Simulation summary

HSEsol gives Ba3SrCa2O6 (P-62m) (remark: doubtful: it includes the strain energy of another functional's geometry) an energy of mixing from BaSrO2 and BaCaO2 in the P-6m2 structure of 3.282 meV/atom.